The ligand transfer F* + BCl3 → Cl* + BFCl2, which hands Cl to the added Hf atom (originally bonded to 6 F) on HfF4(100) with one added HfF4 unit (1.52 nm² cell) was studied in r2SCAN+rVV10, where its ZPE correction to E$_{a}$ (from the adsorbed state) equals -0.05 eV, its zero-point energy correction to the transition-state energy, relative to the separated reactants equals 0.01 eV, its zero-point energy contribution to the adsorption energy prior to reaction equals 0.07 eV and its zero-point vibrational energy correction to the overall reaction energy, separated reactants to separated products equals 0.02 eV.
a polar o-phase (Pca21) ZrO$_{2}$ (111) film with 5 layers of metal ions and vacuum on both sides (polar c axis, 1 O replaced with Cl (2 Cl per O) on each face of a 46 Å² surface cell) was studied in r2SCAN+rVV10 (remark: not checked against measurements; it may have no barrier to the lower form; only metastable), where its mean bond length of Cl bound to 1 cation (at the polarization's negative face) equals 2.40 Å, its mean Bader charge of Cl bound to 1 cation (at the polarization's negative face) equals -0.63 e, its mean d(M–Cl_3c) at the P⁻ surface equals 2.81 Å, its average Bader charge of 3-fold cation-coordinated chlorine at the negatively polarized surface equals -0.70 e, its mean d(M–O_3c) at the P⁻ surface equals 2.16 Å and its average Bader charge of 3-fold cation-coordinated oxygen at the negatively polarized surface equals -1.32 e.
The recoil ejection of SiHCl from the surface of clean Si(100)-p(2×2) buckled-dimer surface after addition of 5.1 HCl per nm² (whole SiHCl group kicked along the outward surface normal, 2 Si–Si bonds to the surface, group's Si atom 1.93 Å below the topmost atom, 1.18 nm² cell, 0 K) was studied in DFT (r2SCAN) (remark: Bader's method divides the host's own bonds unreliably), where its initial Bader charge of the Si recoil atom equals 1.31 e and its mean Bader charge on the bonded Si neighbors before the kick equals -0.03 e.
An O atom (bonded to 1 In, 1 Ga and 1 Zn; 3.65 Å from the defect) at interstitial H (charge -1; as H on metal; nearest metals Ga at 1.5 Å, Ga at 3.6 Å, Ga at 3.6 Å and Zn at 3.9 Å) in low-density amorphous InGaZnO$_{4}$ (4.75 g/cm³) was studied in DFT (r2SCAN) (remark: not checked against measurements; a learned potential made the glass; usually not the lowest form at this charge; without the cell's charged background, about 0.2 eV higher per unit of positive charge; with the core hole its sign may differ), where its initial-state O 1s core-level binding energy shift relative to the O average in the defect-free film equals -0.55 eV and its initial-state oxygen 1s core-electron binding energy minus that of the same atom without the defect equals -0.07 eV.
The reaction Ru(tmm)(CO)3 → Ru(tmm)(CO)2* + CO (Ru(tmm)(CO)3 = tricarbonyl(trimethylenemethane)ruthenium) at a full inhibitor layer of CF3COOH (bound by CF3COOH + OH* → C2O2F3* + H2O; 3.4 per nm²) on a-SiO$_{2}$ with a surface OH coverage of 4.1 per nm² (1.45 nm² surface unit cell) was studied in r2SCAN+rVV10 (remark: not checked against measurements; one patch of a glass that a learned potential made; the slab has a lower form), where its reaction energy from the separated reactants to the adsorbed products equals 1.41 eV.
Within ωB97X-D3(BJ), the transition state of the gas-phase oxidative addition PtCl2(CO) + Si2H6 → Pt(SiH3)2Cl2(CO) (singlet path) is found to have a magnitude of the imaginary vibrational frequency of 278 cm-1, a bond length d_Pt–H of the additional bond between the two reacting species of 1.95 Å, a Mayer bond order (MBO) of the additional Pt–H bond linking the reactants of 0.19 and a q$_{Hirshfeld}$ (first reactant fragment) of -0.09 e.
gaseous Al(acac)⁻ (doublet, anion of: (acetylacetonato)aluminium) was studied in ωB97X-D3(BJ), where its center-to-ligand Al-O separation equals 1.818 Å and its O–Al–O valence angle equals 97 °.
Within HSE06 on r2SCAN geometries, an O atom (bonded to 2 Ga and 1 Zn; 3.21 Å from the defect) at an O vacancy (charge 0; the missing O was bonded to 3 Ga; nearest metals Ga at 1.4 Å, Ga at 1.6 Å, Ga at 2.3 Å, Ga at 3.4 Å and Zn at 3.4 Å) in a-Ga-Zn-O (cation ratio Ga:Zn = 2:1) (remark: such values missed their lab check; a learned potential made the glass) is found to have a ¹⁷O quadrupolar coupling constant C_Q of 5.96 MHz.